HSE06//r²SCAN+rVV10 predicts that hydroxylated β-Ga2O3(010) (5.8 terminal and 5.8 bridging OH/nm²) after adsorption of 4.4 HCl/nm² (cell area 1.37 nm²) has a shift of the vacuum level from the unmodified surface (against the potential deep in the slab) of 1.20 eV.
rev-vdW-DF2//r²SCAN+rVV10 predicts that a rearranged form of fluorinated rutile TiO2(110), with terminal F and bridging F, after replacing 5.2 O per nm² by 2 F each (cell area 1.15 nm²) (remark: a rebuilt layer, which a real surface needn't reach; sensitive to the slab's thickness) has a shift of the vacuum level from the unmodified surface (against the potential deep in the slab) of 0.38 eV.
HSE06//r²SCAN+rVV10 predicts that amorphous HfO2 with 6.7 OH per nm², after adsorbing 5.0 HF per nm² (1.20 nm² cell) (remark: a rebuilt layer, which a real surface needn't reach; one patch of a glass that a learned potential made) has a shift of the vacuum level from the unmodified surface (against the potential deep in the slab) of 0.65 eV.
HSE06//r²SCAN+rVV10 predicts that Si(110) bearing one H per top Si atom, following adsorption of 2.4 HF per nm² (cell area 1.25 nm²) (remark: a rebuilt layer, which a real surface needn't reach; r2SCAN+rVV10 missed its lab check on level shifts) has a shift of the vacuum level from the unmodified surface (against the potential deep in the slab) of 0.51 eV.
r²SCAN+rVV10 gives α-quartz SiO2(0001) with 9.7 geminal silanols per nm², after adsorbing 1.4 HCl per nm² (1.44 nm² cell) a shift of the vacuum level from the unmodified surface (against the potential deep in the slab) of 0.26 eV.
RPBE//r²SCAN+rVV10 gives OH-terminated amorphous Al2O3 (restructured, HF uptake of 3.6 molecules nm⁻²) (cell area 1.11 nm²) (remark: a rebuilt layer, which a real surface needn't reach; one patch of a glass that a learned potential made) a shift of the vacuum level from the unmodified surface (against the potential deep in the slab) of 0.21 eV.
r²SCAN+rVV10 predicts that a rearranged form of amorphous Si3N4 with F and NH, after replacing 3.4 N per nm² by 3 F each (1.16 nm² cell) (remark: a rebuilt layer, which a real surface needn't reach; one patch of a glass that a learned potential made) has a shift of the vacuum level from the unmodified surface (against the potential deep in the slab) of 0.72 eV.
r²SCAN+rVV10 predicts that the GaN(0001) surface with 3/4 ML OH and 1/4 ML H2O atop Ga, after substitution of Br for 5.7 OH per nm² (cell area 1.05 nm²) (remark: a rebuilt layer, which a real surface needn't reach; the polar slab has an unscreened field; the starting surface has a lower form) has a shift of the vacuum level from the unmodified surface (against the potential deep in the slab) of 0.76 eV.
HSE06//r²SCAN+rVV10 gives hydroxylated rutile SnO2(110), with 4.7 terminal OH and 4.7 bridging OH per nm², after replacing 4.7 OH per nm² by Cl (cell area 1.29 nm²) (remark: sensitive to the slab's thickness) a shift of the vacuum level from the unmodified surface (against the potential deep in the slab) of 0.81 eV.
HSE06//r²SCAN+rVV10 predicts that initially pristine wurtzite ZnO(10-10) with HBr adsorbed at 6.0 nm⁻² (cell area 1.34 nm²) (remark: a rebuilt layer, which a real surface needn't reach) has a shift of the vacuum level from the unmodified surface (against the potential deep in the slab) of 1.67 eV.
RPBE//r²SCAN+rVV10 gives MgO(111) pre-fluorinated to 13.1 bridging F/nm², with 2.2 O/nm² subsequently replaced at 2 F per O (cell area 0.92 nm²) (remark: a rebuilt layer, which a real surface needn't reach) a shift of the vacuum level from the unmodified surface (against the potential deep in the slab) of -1.36 eV.
RPBE//r²SCAN+rVV10 predicts that hydroxylated m-ZrO2(-111) (4.5 bridging OH/nm²) after adsorption of 0.8 HF/nm² (cell area 1.33 nm²) (remark: a rebuilt layer, which a real surface needn't reach) has a shift of the vacuum level from the unmodified surface (against the potential deep in the slab) of 0.10 eV.
rev-vdW-DF2//r²SCAN+rVV10 predicts that initially bare AlN(10-10), after adsorbing 6.5 H per nm² (0.93 nm² cell) has a shift of the vacuum level from the unmodified surface (against the potential deep in the slab) of 0.55 eV.
HSE06//r²SCAN+rVV10 predicts that OH-terminated amorphous InGaZnO4 (restructured, HF uptake of 3.4 molecules nm⁻²) (cell area 1.16 nm²) (remark: a rebuilt layer, which a real surface needn't reach; one patch of a glass that a learned potential made) has a shift of the vacuum level from the unmodified surface (against the potential deep in the slab) of 0.61 eV.
HSE06//r²SCAN+rVV10 gives germanium (100) surface, initially bare with p(2×2) buckled dimers, after adsorption of 1.6 × 10¹⁴ HCl molecules/cm² (cell area 1.28 nm²) (remark: r2SCAN+rVV10 missed its lab check on level shifts) a shift of the vacuum level from the unmodified surface (against the potential deep in the slab) of 0.56 eV.
rev-vdW-DF2//r²SCAN+rVV10 predicts that monolayer MoS2, after replacing 8.6 S per nm² by F (1.40 nm² cell) (remark: a rebuilt layer, which a real surface needn't reach) has a shift of the vacuum level from the unmodified surface (against the potential deep in the slab) of -0.23 eV.
rev-vdW-DF2//r²SCAN+rVV10 predicts that H-passivated Si0.5Ge0.5(100)-2×1 (1 H/dimer atom) at an added O coverage of 13.1 atoms nm⁻² (cell area 1.23 nm²) (remark: a rebuilt layer, which a real surface needn't reach; one random arrangement of the alloy; r2SCAN+rVV10 missed its lab check on level shifts) has a shift of the vacuum level from the unmodified surface (against the potential deep in the slab) of 0.23 eV.
rev-vdW-DF2//r²SCAN+rVV10 gives bixbyite Y2O3(111) with 3.1 bridging OH nm⁻², after Cl substitution of 0.5 OH nm⁻² (cell area 1.94 nm²) a shift of the vacuum level from the unmodified surface (against the potential deep in the slab) of 0.33 eV.
RPBE//r²SCAN+rVV10 gives fluorinated bixbyite In2O3(111) with 3.4 bridging F per nm², after 0.6 O per nm² were each swapped for 2 F (cell area 1.78 nm²) a shift of the vacuum level from the unmodified surface (against the potential deep in the slab) of 0.02 eV.
rev-vdW-DF2//r²SCAN+rVV10 predicts that hydroxylated h-La2O3(0001) (rearranged, surface OH) after OH → F substitution at 7.5 nm⁻² (cell area 1.20 nm²) has a shift of the vacuum level from the unmodified surface (against the potential deep in the slab) of 1.06 eV.